Calculated properties

compound; system; functional; remark; isotropic hf interaction constant a of ⁶⁹Ga [MHz]; axial hyperfine coupling constant b of ⁶⁹Ga (with A∥ = a + 2b) [MHz]
GaN; vacancy–beryllium defect pair (v_Ga–Be_Ga), charge -2, spin 1, about C1 symmetry, nucleus: Ga with 4 N at 1.92 to 1.97 Å, 1.92 Å from the atom with the most spin; PBEsol on HSE06 geometries; the isotropic part lacks core polarization; -53.2; 0.89